DFT results

- Rb2GdCl5 in Pnma: r²SCAN+rVV10 VBM-referenced center of mass of the occupied Cl 3p partial DOS -1.07 eV